r2SCAN on r2SCAN+rVV10 geometries gives a surface O atom (bonded to H and 2 Zr; 0.1 Å above the adsorbate-free surface's top heavy atom) beside reacted HF (split into F (on Zr) and H (on O)) on pristine (-111) facet of m-ZrO2 (adsorbed at a surface density of 0.75 × 10¹⁴ per cm²) (remark: other products may be lower) a Bader charge of O (ground state) of -1.32 e and a Bader charge of O (with the core hole, counting its charge) of -0.80 e. DFT-r2SCAN gives a Zn atom (bonded to 5 O; to 6 O without the defect; 2.29 Å from the defect) at interstitial H (charge -1; as a hydroxyl; nearest metals Zn at 2.3 Å, Ga at 2.4 Å, Zn at 2.6 Å, Ga at 2.7 Å and Zn at 2.7 Å) in amorphous InGaZnO4 (remark: such values missed their lab check; a learned potential made the glass; the structure isn't a minimum in HSE06; it may ionize in a larger cell; metals trap two of the electrons, and in HSE06 such forms are almost never as stable as charge +1; includes a lasting rearrangement of the glass; the sign means little, as η is near 1) a quadrupole coupling C_Q of ⁶⁷Zn of -22.2 MHz and a field-gradient asymmetry η of 0.98. collision-limit rate theory on r2SCAN-D4//ωB97X-D3(BJ) gives the vapor-phase ligand metathesis of ZrF4 with Al(C2H5)3 giving Zr(C2H5)F3 and Al(C2H5)2F (remark: not checked against measurements; no saddle was found, and the real rate may be far lower; the pair may be trapped as a complex) a log10 of an upper bound on the rate constant in cm³ molecule⁻¹ s⁻¹ (100 °C, high-pressure limit) of -10.1, a log10 of an upper bound on the rate constant in cm³ molecule⁻¹ s⁻¹ (200 °C, high-pressure limit) of -9.8, a log10 of an upper bound on the rate constant in cm³ molecule⁻¹ s⁻¹ (300 °C, high-pressure limit) of -9.6 and a log10 of an upper bound on the rate constant in cm³ molecule⁻¹ s⁻¹ (400 °C, high-pressure limit) of -9.6. r2SCAN+rVV10 with HSE06 band edges gives substitutional Ga on the Mo site (Ga_Mo) in 3R-molybdenum(IV) sulfide [R3m, No. 160] (growth conditions chosen to minimise the dopant's formation energy, chemical potentials of -2.04 eV (Ga) and -2.97 eV (Mo) referenced to the elements) (remark: an unsure finite-size correction; not checked against measurements) a formation energy with Fermi level at valence band top (charge -3) of 6.46 eV. transition-state theory on rev-vdW-DF2//r2SCAN+rVV10 predicts that the reaction SbH3(g) → SbH2* + H* (dissociative adsorption) at the two atoms of one dimer (bare Ge and bare Ge) on 2×1-reconstructed clean Si(001) (surface supercell of 2.36 nm²) (remark: r2SCAN+rVV10 missed its lab check on barriers; a barrierless path may exist) has a log10 of the rate constant of crossing the barrier in s⁻¹ (from the adsorbed state, 800 °C) of 9.6 and a log10 of the rate constant of crossing the barrier in s⁻¹ (from the adsorbed state, 1000 °C) of 10.1. r2SCAN+rVV10 predicts that polar orthorhombic (Pca21) Hf0.5Zr0.5O2 with Ce on 6.25% of the cation sites ((111) film at -1% biaxial strain, one quasi-random Hf15Zr15Ce2O64 cell) (remark: not checked against measurements) has a mean static permittivity (at fixed strain) of 23.5, a static permittivity normal to the film (at fixed strain) of 24.3, a mean optical permittivity of 5.04, a static permittivity along the long axis a (at fixed strain) of 20.5, a static permittivity along b (at fixed strain) of 25.0 and a static permittivity along the polar axis c (at fixed strain) of 24.9. transition-state theory on CCSD(T)//PBE0-D3(BJ) predicts that the gas-phase reaction AlH2Cl → AlH + HCl (remark: not checked against measurements) has a log10 of the high-pressure rate constant in s⁻¹ (200 °C) of -19.6, a log10 of the high-pressure rate constant in s⁻¹ (300 °C) of -13.8 and a log10 of the high-pressure rate constant in s⁻¹ (400 °C) of -9.6. ωB97M-V/SMD//B3LYP-D4 gives the second transition state in the aqueous cleavage of the Si-Si bond of SiH(OH)-SiH2 in the ring SiH(OH)(SiH2)4 (a cluster model of amorphous silicon) by F⁻ (3 further explicit waters, etchant at 1 mol/L, associative path; at this point: Si-Si breaks) a Si-Si Wiberg bond order (bond to the leaving group) of 0.27, an intrinsic atomic orbital charge on the central Si of 1.19 e and an intrinsic atomic orbital charge on the leaving Si of -0.30 e.